Calculated properties

With PBEsol, we obtain for K₃Al₂GaSb₃H₃ (Cm) a conduction-band effective mass of 0.30 m_0.
With vdW-DF-cx, we obtain for Zn₂Mg₂SeTe₃ (R3m) a conduction-band effective mass of 0.12 m_0.
With MGGAC, we obtain for Ge2BiSbS5 (Cm) a conduction-band effective mass of 0.33 m_0.
Calculations on LaSeCl (F-43m) with r2SCAN yield a conduction-band effective mass of 2.71 m_0.
With HSE06, we obtain for CsSnH (Ama2) a conduction-band effective mass of 0.26 m_0.
Calculations on kesterite Ag₂ZnSiS₄ with HISS yield a conduction-band effective mass of 0.24 m_0.
Calculations on Al₂B₂P₃Sb (R3m) with SCAN yield a conduction-band effective mass of 0.36 m_0.
Calculations on Ag₂PAsO₆ (P-1) with TASK yield a conduction-band effective mass of 0.46 m_0.
With HSE06, we obtain for CsNaPdO₂ (C2/m) a conduction-band effective mass of 0.67 m_0.
With rVV10, we obtain for Ga2I3Br (C2) a conduction-band effective mass of 0.26 m_0.
Calculations on ScAlO₃ (R-3) with TASK yield a conduction-band effective mass of 3.01 m_0.
Calculations on KLiCdO₂ (P3m1) with r2SCAN yield a conduction-band effective mass of 0.34 m_0.